{"formula": "Ag4CaP2", "sg": "No. 65", "case": "under 5 GPa pressure", "xc": "LDA", "cell volume per atom [Å^3/atom]": 16.5}